Task: estimate the r2SCAN meta-GGA result for Zn3AgSr2 [Cm, No. 8].
Answer: λ_dip (reflectance) 700 nm and reflectance at the dip minimum 60 %

Q: What does r2SCAN+U give for CeNa5O4 [C2/m, No. 12]?
A: The λ_dip (reflectance) is 470 nm and the reflectance at the dip minimum is 6 %.

Q: What does r2SCAN meta-GGA give for V2H [I41/amd, No. 141]?
A: The λ_dip (reflectance) is 580 nm and the reflectance at the dip minimum is 53 %.

Task: estimate the r2SCAN meta-GGA result for SnRh4Sc3 [R-3m, No. 166].
Answer: λ_dip (reflectance) 420 nm and reflectance at the dip minimum 33 %